crystal; space group; case; functional; remark; result; experiment
lithium aluminum nitride; No. 206; substitutional O impurity at the N site (O_N), site 8a at 0 0 0, in the growth that favours it most; r2SCAN with HSE06 band edges; further charges may be stable; "defect formation energy of the +1 charge state for E_F at the valence band edge -1.97 eV; defect formation energy of the 0 charge state for E_F at the valence band edge 2.11 eV"; -
V(PO4)F; P-1; (011) surface, ending in O over F and PO; r2SCAN+U; -; outward shift δz of outer O atoms with respect to mid-slab -0.73 angstrom; -
ZrOS; P213; Zr vacancy; HSE06; further charges may be stable; "(0/+2) thermodynamic transition level above the valence band edge 1.62 eV; (0/+2) thermodynamic transition level below the conduction band edge 1.92 eV; (-4/0) thermodynamic transition level above the valence band edge 1.69 eV; (-4/0) thermodynamic transition level below the conduction band edge 1.85 eV"; -
AgCuGeHgS₄; No. 82; (1 0 3) surface plane, terminated by Ag over S, from the bulk band edges; r2SCAN; -; CBM depth below vacuum 5.21 eV; -
AuS₄V₂; No. 44; (0 3 1) surface plane, terminated by S over Au, S and V and, on the other side, terminated by V over S and S; r2SCAN; -; "mean surface energy γ 0.84 J m⁻²; tensile surface stress averaged over both faces and all in-plane directions 0.3 N/m"; -
V2C; Pbcn; (111) surface, ending in V over V and V; r2SCAN; -; work function Φ 3.58 eV; -
ZnO; P63mc; (10-10) surface, ending in ZnO over Zn2O2, from the bulk band edges; r2SCAN; -; ionization potential (IP) 6.02 eV; ZnO (zincite, P63mc): ionisation energy = 7.8 eV (film, nanostructure, nanocrystalline coating, surface not cleaned in vacuum, XPS valence band edge)
Y3Ga5O12; Ia-3d; self-trapped hole; r2SCAN; -; "E_ST 0.60 eV; energy level above the valence band maximum 2.00 eV; distortion energy E_dist 1.40 eV"; -
BaCaFe4O8; P-31m; (0001) surface, ending in half a plane of Ca over 3 O; r2SCAN+U; -; on-site magnetic moment μ of the outermost Fe atoms 3.61 Bohr magnetons; -
Co₅Ni₂; No. 12; (1 0 0) surface plane, terminated by a half layer of Co over Ni, Co and Co; r2SCAN; -; outward shift δz of outer Co atoms with respect to mid-slab -0.18 angstrom; -
ordered NiGe₀.₇₅Si₀.₂₅; No. 11; neutral Ge vacancy (V_Ge), site 2e at 0.31 0.25 0.96, Ge-rich; r2SCAN; -; "unrelaxed defect formation energy 1.80 eV; change in net magnetic moment 0.0 Bohr magnetons"; -
AlBr₄H; No. 15; -; r2SCAN+rVV10; -; "layer thickness d (between outermost atomic centres) 5.44 angstrom; interlayer spacing in the crystal 8.90 angstrom; min. interlayer contact length 3.77 angstrom"; -
Sc4SeS5; C2/m; N on Se's site; r2SCAN with HSE06 band edges; further charges may be stable; "unpaired-electron count n_unp at a net charge of 0 1; unpaired-electron count n_unp at a net charge of -1 0.00"; -
CIrSr₂; No. 71; -; r2SCAN+rVV10; -; "first-neighbor distance r(Ir–C) 1.92 angstrom; first-neighbor distance r(Sr–C) 2.69 angstrom"; -
FeMn₂Si; No. 216; (1 1 1) surface plane, terminated by Mn over Fe; r2SCAN; -; work function Φ 3.67 eV; -
thallium zinc phosphate; No. 4; (1 0 0) surface plane, terminated by Tl over O; r2SCAN; -; calculated surface electronic gap 4.11 eV; -
Cl₈H₂RbRe; No. 2; -; r2SCAN+rVV10; -; "size of the spin moment per rhenium atom with spin-orbit interaction included 1.17 Bohr magnetons; net spin moment μ_S from a spin-orbit calculation 1.94 μB per formula unit"; -
SrTi2O5; Cmcm; (010) surface, ending in 2 O over Sr; r2SCAN; -; outward shift δz of outer O atoms with respect to mid-slab 0.13 angstrom; -
AlPO4; P6222; (10-10) surface, ending in half a plane of AlP over 2 O, from the bulk band edges; HSE06; -; CBM depth below vacuum 1.70 eV; -
Bi₂SnTe₄; No. 166; (101̄10) surface plane, terminated by Te over Bi, from the bulk band edges; r2SCAN+rVV10; -; ionization potential (IP) 4.74 eV; -
AgGa₀.₅In₀.₅Se₂; No. 122; randomly mixed alloy; r2SCAN+rVV10; -; cell volume per atom 26.0 Å^3/atom; -
cesium europium bromide; No. 62; (0 1 0) surface plane, terminated by CsBr over Br, from the bulk band edges; r2SCAN+rVV10; -; ionization potential (IP) 2.42 eV; -
garnet YAG; -; diffusion of interstitial Ga, q = +1; r2SCAN; -; ΔE_m for 3D migration 0.51 eV; -
Ba8Rh2F; C2/m; -; r2SCAN+rVV10; -; "energy of exfoliation 36.1 meV/Å^2; E_exfol/atom 220 meV/atom; N(E_F) of the monolayer 0.58 per eV per atom; monolayer work function 2.52 eV; net magnetic moment of the monolayer 0.81 μB per formula unit"; -